Task: estimate the ωB97M-V/C-PCM//B3LYP-D4 result for the aqueous cleavage of the Si-Si bond of SiF3-SiF3 (a cluster model of silicon) by water (3 further explicit waters, in pure water, associative path) (remark: this method missed its lab check; the change with temperature is unreliable).
Answer: log10 of the per-bond transition state theory rate in s⁻¹ at 80 °C in pure H2O 4.2 and log10 of the per-bond transition state theory rate in s⁻¹ at 160 °C in pure H2O 5.6

Q: What does RPBE give for a single W adatom on Cu(100) with Pt in a quarter of its top layer (remark: not checked against measurements; the search for paths was incomplete; a lower route may have been missed; a lower site may have been missed; the adatom is metastable, as it's lower once it enters or rearranges the surface; a saddle lies slightly off the traced path; functionals disagree on its spin; the added element's arrangement is assumed)?
A: The E_d (hopping, easiest direction) is 0.746 eV and the surface exchange barrier is 0.392 eV.

Q: What does HISS give for an O vacancy near the interface of HfO2/SiO2 on Si(001) (model 2) (2.4 Å into the amorphous SiO2 from interface 3, the second interface of SiO2 with HfO2, at a site bonded to 2 Si, Fermi level at the VBM of Si, against O2 molecules) (remark: one site in one model; not checked against measurements)?
A: The formation energy of the defect with charge q = +2 is 6.91 eV and the formation energy of the defect with charge q = 0 is 6.21 eV.

Q: What does r²SCAN+rVV10 give for the reaction Si-O + H2 → Si-H + H-O of one molecule with one Si-O bond in amorphous Si₄₄O₆₆ (SiOₓ, x = 1.5) (at one 1.63 Å bond picked as typical, with the attacked Si bonded to 3 O and 1 Si, and the leaving O to 2 Si at an angle of 146° to the bond, in the product) (remark: the glass is a bond-switching model)?
A: The Si–O distance (attacked atom to leaving atom) is 2.69 Å, the distance between the attacked Si and the attacking H of the molecule is 1.48 Å, the H···H distance (attacking atom of the molecule to transferred atom) is 3.24 Å and the internuclear distance r from the migrating H to the leaving-group O is 0.97 Å.